Calculated properties

Task: estimate the r²SCAN result for Sc6CoZn5 in Immm.
Answer: electronic DOS in a window of about ±0.4 eV centered on the Fermi energy 0.622 states/eV per atom

Q: What does PBEsol give for Na₂AlNiO₄ in P2/m (at 6 GPa) (remark: not the ground state)?
A: The mean atomic volume is 9 Å³ per atom.

Q: What does SevenNet-l3i5 (machine-learned potential) give for Lu₂NO in P4/mmm?
A: The ΔE relative to the R-3m configuration is 30.96 meV per atom.

Task: estimate the PET-OMat-S (machine-learned potential) result for Ca₄As₂HBr in R3m (R3m-type order, 30% pairs of dissimilar atoms).
Answer: largest normal-mode wavenumber at the simulation cell's Brillouin-zone center 614.9 cm⁻¹

Q: What does r²SCAN give for ZrNi₂In₅ in I4/mmm?
A: The density is 8.672 g/cc, the nearest-neighbor distance averaged over all atoms is 2.734 Å, the unit-cell edge length a is 4.343 Å, the unit-cell parameter c is 15.89 Å and the d_avg (In site to first-shell neighbours) is 3.041 Å.

Q: What does rev-vdW-DF2 give for bismuth sulfochloride in Pnma (using the BiSBr cell parameters)?
A: The electron effective mass is 0.48 m_e.

Task: estimate the r2SCAN+D3(BJ) result for YBrClI in P-1 (uniaxial strain ε = +1% along [010]).
Answer: longest Cl bond length in the first coordination shell 3.456 Å and mean transverse normal strain -0.461 %

Task: estimate the r2SCAN0 result for Ba₂Cu₂ZnO₂S₂ in I4/mmm (using the Sr₂Cu₂ZnO₂S₂ cell parameters).
Answer: calculated direct band gap 3.656 eV